First-principles data

formula & symmetry & method & result \\
\hline
Nb₃C & Pmmn, orthorhombic & DFT-r2SCAN & bulk modulus 206 GPa \\
HoLiGe & P-62m, hexagonal & DFT-r2SCAN & volume 20.0 Å³/atom \\
Al₆PdGd₂Si₄ & R-3m, rhombohedral & DFT-r2SCAN & density 4.54 g/cm³; energy above competing phases -10 meV/atom; cohesive energy 4.52 eV/atom; states at Fermi level 0.24 per eV per atom \\
rhombohedral perovskite AlBiO₃ & - & DFT-r2SCAN & volume 11.1 Å³/atom \\
Ge8TeSe7 & P-1 & r2SCAN+D4 & volume 24.6 Å³/atom \\
Ga₃WN₂₀O₅₆ & P1, triclinic & DFT-r2SCAN & volume 13.3 Å³/atom \\
Zn₃PtSr₂ & Cm, monoclinic & DFT-r2SCAN & density 6.63 g/cm³; cohesive energy 2.77 eV/atom; states at Fermi level 0.566 per eV per atom \\
Cs2LiAsO4 & Cmc21 & DFT-r2SCAN & density 4.55 g/cm³; energy above competing phases -10 meV/atom; cohesive energy 4.09 eV/atom \\